With PET-MAD-S 1.6 (machine-learned potential), we obtain for Mo₁₃Nb₃ (No. 38) (remark: without LO-TO splitting) an ω_max(Γ) of 229 cm-1.

Calculations on SeTe₂Y₄ (No. 166) with GGA-PBEsol (remark: without LO-TO splitting) yield an ω_max(Γ) of 213 cm-1.

Calculations on Ba₂O₆RuTi (No. 123) with GGA-PBEsol (remark: without LO-TO splitting) yield an ω_max(Γ) of 660 cm-1.

Calculations on ordered In₀.₅Ga₀.₅As (No. 156) with GGA-PBEsol (remark: without LO-TO splitting) yield an ω_max(Γ) of 244 cm-1.